{"compound": "Ta2CoNi", "space_group": "Pmmm", "system": "at the lattice parameters of W2CoNi", "method": "PBEsol", "average nearest-neighbor distance [Å]": 2.616, "average nearest-neighbor distance at the 12-coordinate Ta site [Å]": 2.627}
{"compound": "In2AlP2As", "space_group": "P3m1", "system": "on the lattice of Ga2AlP2As", "method": "PBEsol", "average nearest-neighbor distance [Å]": 2.346, "average nearest-neighbor distance at the 4-coordinate In site [Å]": 2.420}
{"compound": "A15 V3Si", "system": "at the lattice parameters of V3Ge", "method": "PBEsol", "average nearest-neighbor distance [Å]": 2.422, "average nearest-neighbor distance at the 12-coordinate Si site [Å]": 2.630}
{"compound": "In2AlN3", "space_group": "Imm2", "system": "at the lattice parameters of Ga2AlN3", "method": "PBEsol", "average nearest-neighbor distance [Å]": 1.851, "average nearest-neighbor distance at the 4-coordinate In site [Å]": 2.014}
{"compound": "delta-WC", "system": "+2.4% [0001] uniaxial strain, lateral dimensions fixed", "method": "PBEsol", "average nearest-neighbor distance [Å]": 2.213, "shortest C–neighbor distance in the first coordination shell [Å]": 2.213, "first-shell C bond distance (max.) [Å]": 2.213}
{"compound": "rock-salt PbSe", "space_group": "Fm-3m", "system": "-3% uniaxial strain along [001], other dimensions held", "method": "PBEsol", "average nearest-neighbor distance [Å]": 2.960, "shortest Pb–neighbor distance in the first coordination shell [Å]": 2.960, "first-shell Pb bond distance (max.) [Å]": 3.052}
{"compound": "RuCuAl", "space_group": "I4mm", "system": "on the lattice of NiCuAl", "method": "PBEsol", "average nearest-neighbor distance [Å]": 2.453, "average nearest-neighbor distance at the 14-coordinate Ru site [Å]": 2.648}
{"compound": "ScPtSb", "space_group": "F-43m", "system": "on the lattice of ScNiSb", "method": "PBEsol", "average nearest-neighbor distance [Å]": 2.614, "average nearest-neighbor distance at the 8-coordinate Pt site [Å]": 2.614}
{"compound": "Sc3AlN4", "space_group": "I4/mmm", "system": "(001)-plane biaxial strain: +1%, cell clamped out of plane", "method": "PBEsol", "average nearest-neighbor distance [Å]": 2.148, "shortest N–neighbor distance in the first coordination shell [Å]": 2.089, "first-shell N bond distance (max.) [Å]": 2.258}
{"compound": "ZrNi2Ga", "space_group": "Fm-3m", "system": "at the lattice parameters of TiNi2Ga", "method": "PBEsol", "average nearest-neighbor distance [Å]": 2.515, "average nearest-neighbor distance at the 8-coordinate Zr site [Å]": 2.515}
{"compound": "CsCl-type YAg", "system": "at the lattice parameters of YIn", "method": "PBEsol", "average nearest-neighbor distance [Å]": 3.209, "average nearest-neighbor distance at the 8-coordinate Ag site [Å]": 3.209}
{"compound": "ThCr2Si2-type SrCo2Si2", "space_group": "I4/mmm", "system": "at the lattice parameters of LaCo2Si2", "method": "PBEsol", "average nearest-neighbor distance [Å]": 2.429, "average nearest-neighbor distance at the 16-coordinate Sr site [Å]": 3.155}
{"compound": "BeZnS2", "space_group": "P-4m2", "system": "-3.6% uniaxial strain along [100], other dimensions held", "method": "PBEsol", "average nearest-neighbor distance [Å]": 2.139, "shortest Zn–neighbor distance in the first coordination shell [Å]": 2.271, "first-shell Zn bond distance (max.) [Å]": 2.277}
{"compound": "rutile-type RhO2", "system": "at the lattice parameters of IrO2", "method": "PBEsol", "average nearest-neighbor distance [Å]": 1.952, "average nearest-neighbor distance at the 6-coordinate Rh site [Å]": 1.976}
{"compound": "TaTiC2", "space_group": "P-4m2", "system": "on the lattice of TaSiC2", "method": "PBEsol", "average nearest-neighbor distance [Å]": 1.989, "average nearest-neighbor distance at the 4-coordinate Ti site [Å]": 1.983}
{"compound": "TaAgCo2", "space_group": "P4/mmm", "system": "on the lattice of TaRuCo2", "method": "PBEsol", "average nearest-neighbor distance [Å]": 2.602, "average nearest-neighbor distance at the 12-coordinate Ag site [Å]": 2.607}
{"compound": "LaRu2P2", "space_group": "I4/mmm", "system": "on the lattice of LaNi2P2", "method": "PBEsol", "average nearest-neighbor distance [Å]": 2.454, "average nearest-neighbor distance at the 4-coordinate Ru site [Å]": 2.306}
{"compound": "Au", "system": "(001)-plane biaxial strain: +2%, cell clamped out of plane", "method": "PBEsol", "average nearest-neighbor distance [Å]": 2.915, "shortest Au–neighbor distance in the first coordination shell [Å]": 2.915, "first-shell Au bond distance (max.) [Å]": 2.944}
{"compound": "NbFeBi", "space_group": "F-43m", "system": "at the lattice parameters of NbFeSb", "method": "PBEsol", "average nearest-neighbor distance [Å]": 2.549, "average nearest-neighbor distance at the 4-coordinate Bi site [Å]": 2.549}
{"compound": "cubic CsGeBr3", "space_group": "Pm-3m", "system": "on the lattice of CsCdBr3", "method": "PBEsol", "average nearest-neighbor distance [Å]": 2.971, "average nearest-neighbor distance at the 6-coordinate Ge site [Å]": 2.744}
{"compound": "MgZnO2", "space_group": "R-3m", "system": "(0001)-plane biaxial strain: +4.5%, cell clamped out of plane", "method": "PBEsol", "average nearest-neighbor distance [Å]": 2.178, "shortest O–neighbor distance in the first coordination shell [Å]": 2.172, "first-shell O bond distance (max.) [Å]": 2.198}
{"compound": "TiMoN", "space_group": "I4_1md", "system": "at the lattice parameters of TiMoC", "method": "PBEsol", "average nearest-neighbor distance [Å]": 2.033, "average nearest-neighbor distance at the 6-coordinate N site [Å]": 2.086}
{"compound": "YCuO2", "space_group": "R-3m", "system": "at the lattice parameters of LaCuO2", "method": "PBEsol", "average nearest-neighbor distance [Å]": 1.981, "average nearest-neighbor distance at the 6-coordinate Y site [Å]": 2.405}
{"compound": "ZrCO4", "space_group": "I4_1/amd", "system": "at the lattice parameters of ZrSiO4", "method": "PBEsol", "average nearest-neighbor distance [Å]": 1.590, "average nearest-neighbor distance at the 4-coordinate C site [Å]": 1.452}
{"compound": "w-BN", "space_group": "P6_3mc", "system": "shear strain of +1.5% between the [11-20] and [0001] directions", "method": "PBEsol", "average nearest-neighbor distance [Å]": 1.555, "shortest B–neighbor distance in the first coordination shell [Å]": 1.555, "first-shell B bond distance (max.) [Å]": 1.575}
{"compound": "CsAu3Te2", "space_group": "P-3m1", "system": "at the lattice parameters of CsAu3Se2", "method": "r2SCAN", "average nearest-neighbor distance [Å]": 2.800, "average nearest-neighbor distance at the 3-coordinate Te site [Å]": 2.604}
{"compound": "Al2BP3", "space_group": "I-4m2", "system": "+1% [100] uniaxial strain, lateral dimensions fixed", "method": "PBEsol", "average nearest-neighbor distance [Å]": 2.207, "shortest B–neighbor distance in the first coordination shell [Å]": 2.090, "first-shell B bond distance (max.) [Å]": 2.104}
{"compound": "antiperovskite Sr3NSb", "space_group": "Pm-3m", "system": "(111)-plane biaxial strain: +2.4%, cell clamped out of plane", "method": "PBEsol", "average nearest-neighbor distance [Å]": 2.816, "shortest N–neighbor distance in the first coordination shell [Å]": 2.606, "first-shell N bond distance (max.) [Å]": 2.606}
{"compound": "1T-NbTe2", "space_group": "P-3m1", "system": "at the lattice parameters of PdTe2", "method": "PBEsol", "average nearest-neighbor distance [Å]": 2.757, "average nearest-neighbor distance at the 6-coordinate Nb site [Å]": 2.757}
{"compound": "Ti3CN2", "space_group": "I4/mmm", "system": "at the lattice parameters of Zr3CN2", "method": "PBEsol", "average nearest-neighbor distance [Å]": 2.153, "average nearest-neighbor distance at the 6-coordinate Ti site [Å]": 2.297}
{"compound": "Rh3Ag", "space_group": "P4/mmm", "method": "PBEsol", "average nearest-neighbor distance [Å]": 2.653, "unit-cell edge length a [Å]": 2.705, "unit-cell edge length c [Å]": 7.809, "average nearest-neighbor distance at the 12-coordinate Rh site [Å]": 2.703}
{"compound": "In2GaP3", "space_group": "I-4m2", "system": "at the lattice parameters of In2AlP3", "method": "PBEsol", "average nearest-neighbor distance [Å]": 2.462, "average nearest-neighbor distance at the 4-coordinate Ga site [Å]": 2.398}